{"compound": "NaZn2", "space_group": "P6/mmm", "system": "at 16 GPa", "method": "PW91", "remark": "doubtful", "average band velocity magnitude at EF [10⁵ m/s]": 10.04}
{"compound": "3C-silver", "method": "rSCAN", "average band velocity magnitude at EF [10⁵ m/s]": 14.67}
{"compound": "In2NSb", "space_group": "R3m", "method": "LAK", "remark": "doubtful", "average band velocity magnitude at EF [10⁵ m/s]": 5.597}
{"compound": "zirconium nitride", "space_group": "P6₃/mmc", "method": "DFT (PBEsol)", "remark": "doubtful", "average band velocity magnitude at EF [10⁵ m/s]": 4.724}
{"compound": "GaSi₂", "space_group": "P3̄m1", "system": "on the lattice of GaAl2", "method": "DFT-LDA", "remark": "doubtful", "average band velocity magnitude at EF [10⁵ m/s]": 11.67}
{"compound": "CdAl", "space_group": "R3̄m", "method": "DFT (PBEsol)", "remark": "doubtful", "average band velocity magnitude at EF [10⁵ m/s]": 14.59}
{"compound": "AuAg", "space_group": "Pm-3m", "method": "DFT (PBEsol)", "remark": "doubtful", "average band velocity magnitude at EF [10⁵ m/s]": 11.23}
{"compound": "RuPtPdNi", "space_group": "Pmmm", "system": "+3% shear strain between [001] and [010]", "method": "DFT (PBE)", "remark": "doubtful", "average band velocity magnitude at EF [10⁵ m/s]": 2.999}
{"compound": "HfVN2", "space_group": "P-6m2", "method": "RPBE", "remark": "doubtful", "average band velocity magnitude at EF [10⁵ m/s]": 3.371}
{"compound": "TaNbP₂", "space_group": "P3m1", "method": "r2SCAN meta-GGA", "average band velocity magnitude at EF [10⁵ m/s]": 2.213}
{"compound": "AuGaNI", "space_group": "R3m", "method": "rSCAN", "remark": "doubtful", "average band velocity magnitude at EF [10⁵ m/s]": 6.950}
{"compound": "NbMo", "space_group": "Pm3̄m", "method": "AM05", "remark": "doubtful", "average band velocity magnitude at EF [10⁵ m/s]": 8.546}
{"compound": "cadmium germanium phosphide", "space_group": "R3m", "method": "r²SCAN+D3(BJ)", "remark": "doubtful", "average band velocity magnitude at EF [10⁵ m/s]": 3.455}
{"compound": "CoZnO₂", "space_group": "P3m1", "system": "+1.5% biaxial strain in the (0001) plane, other dimensions held", "method": "DFT (PBE)", "remark": "not the ground state", "average band velocity magnitude at EF [10⁵ m/s]": 1.033, "largest local magnetic moment (spin contribution) [μ_B]": 2.400, "energy difference ΔE with respect to the unstrained lattice [meV per atom]": 3.475, "average in-plane normal stress (+ tensile, − compressive) [GPa]": 4.078}
{"compound": "Heusler FeCo₂In", "system": "+3% biaxial strain in the (001) plane", "method": "DFT (PBEsol)", "average band velocity magnitude at EF [10⁵ m/s]": 4.946, "largest local magnetic moment (spin contribution) [μ_B]": 2.806, "energy difference ΔE with respect to the unstrained lattice [meV per atom]": 13.10, "average in-plane normal stress (+ tensile, − compressive) [GPa]": 5.558}
{"compound": "AgGaSn", "space_group": "I4mm", "system": "+1% biaxial strain in the (001) plane", "method": "DFT (PBEsol)", "remark": "doubtful", "average band velocity magnitude at EF [10⁵ m/s]": 10.64, "energy difference ΔE with respect to the unstrained lattice [meV per atom]": 1.201}
{"compound": "NaGe₃", "space_group": "Pm3̄m", "method": "WC+SOC", "remark": "doubtful", "average band velocity magnitude at EF [10⁵ m/s]": 7.228}
{"compound": "4H-Au", "space_group": "P63/mmc", "system": "+1.5% uniaxial strain along [0001]", "method": "vdW-DF-cx", "average band velocity magnitude at EF [10⁵ m/s]": 13.04, "energy difference ΔE with respect to the unstrained lattice [meV per atom]": 0.736, "uniaxial stress (+ tensile, − compressive) [GPa]": 1.361}
{"compound": "Be₂BiCl", "space_group": "P3m1", "method": "LDA (VWN)", "remark": "doubtful", "average band velocity magnitude at EF [10⁵ m/s]": 3.677}
{"compound": "TaCo₂Ag", "space_group": "P4/mmm", "method": "vdW-DF-cx", "average band velocity magnitude at EF [10⁵ m/s]": 4.208}
{"compound": "zinc germanium nitride", "space_group": "P6̄m2", "system": "at 1.5 GPa", "method": "PBE+D3(BJ)", "average band velocity magnitude at EF [10⁵ m/s]": 3.299}
{"compound": "NiAs-type nickel(II) telluride", "space_group": "P6₃/mmc", "system": "-1.5% biaxial strain in the (0001) plane, other dimensions held", "method": "DFT (PBEsol)", "remark": "doubtful", "average band velocity magnitude at EF [10⁵ m/s]": 5.036}
{"compound": "NiAl2", "space_group": "P-3m1", "system": "+1% biaxial strain in the (0001) plane", "method": "r2SCAN meta-GGA", "remark": "doubtful", "average band velocity magnitude at EF [10⁵ m/s]": 6.092}
{"compound": "Ag₂CoAl", "space_group": "P4/mmm", "system": "at 4 GPa", "method": "DFT (PBEsol)", "average band velocity magnitude at EF [10⁵ m/s]": 3.153}
{"compound": "Ni₂Pd", "space_group": "P3̄m1", "method": "DFT (PBE)", "average band velocity magnitude at EF [10⁵ m/s]": 2.625}
{"compound": "AlB2-type holmium diboride", "system": "+2% biaxial strain in the (0001) plane", "method": "DFT-LDA", "average band velocity magnitude at EF [10⁵ m/s]": 0.668, "largest local magnetic moment (spin contribution) [μ_B]": 4.032}
{"compound": "Heusler Co₂MnSi", "space_group": "Fm3̄m", "expt.": "ordered moment 3.57 μB (Heusler, for Mn)", "method": "r2SCAN meta-GGA", "average band velocity magnitude at EF [10⁵ m/s]": 5.672, "largest local magnetic moment (spin contribution) [μ_B]": 3.080}
{"compound": "LiNi", "space_group": "Pm3̄m", "method": "PW91", "average band velocity magnitude at EF [10⁵ m/s]": 3.898}
{"compound": "TiNbN₂", "space_group": "P4/mmm", "method": "r2SCAN meta-GGA", "remark": "doubtful", "average band velocity magnitude at EF [10⁵ m/s]": 7.852}
{"compound": "hexagonal close-packed cadmium", "method": "DFT (PBE)", "remark": "doubtful", "average band velocity magnitude at EF [10⁵ m/s]": 13.18}
{"compound": "WSe3", "space_group": "Pm-3m", "method": "r2SCAN meta-GGA", "remark": "doubtful", "average band velocity magnitude at EF [10⁵ m/s]": 5.635}
{"compound": "As", "space_group": "Pm-3m", "method": "DFT-LDA", "average band velocity magnitude at EF [10⁵ m/s]": 16.92}